Simulation summary

## reduced-density amorphous InGaZnO4 (ρ = 5.24 g cm⁻³), O atom (bonded to 1 In, 1 Ga and 1 Zn; to 1 In, 1 Ga and 2 Zn without the defect; 2.56 Å from the defect) at an O vacancy holding two H (charge +2; as one H on metal and a hydroxyl; the missing O was bonded to 2 Ga and 2 Zn; nearest metals Ga at 1.8 Å, Ga at 1.9 Å, Zn at 2.6 Å, Zn at 3.4 Å and Zn at 3.6 Å)
DFT-r2SCAN results
remark: such values missed their lab check; a learned potential made the glass; includes a lasting rearrangement of the glass
¹⁷O QCC (C_Q): 3.46 MHz
quadrupole asymmetry parameter η: 0.62